Calculated properties

RPBE//r²SCAN+rVV10 gives the etch reaction NiCl2(s) + pyridine(g) → NiCl2(py)(g) (py = pyridine) of NiCl2 bulk (R-3m) (remark: only r2SCAN+rVV10 has a lab check's verdict) an overall reaction energy per atom removed of 0.01 eV.

r²SCAN+rVV10 gives the etch reaction MgF2(s) + 2 CO(g) → MgF2(CO)2(g) of bulk MgF2 (P42/mnm) an overall reaction energy per atom removed of 3.46 eV.

r²SCAN+rVV10 gives the etch reaction 1/2 Al2O3(s) + 3 HCl(g) + 2 PMe3(g) → AlCl3(PMe3)2(g) + 1.5 H2O(g) of Al2O3 bulk (R-3c) an overall reaction energy per atom removed of -0.98 eV.

r²SCAN+rVV10 gives the etch reaction CuCl2(s) + 2 NH3(g) → CuCl2(NH3)2(g) of bulk CuCl2 (C2/m) an overall reaction energy per atom removed of -0.39 eV.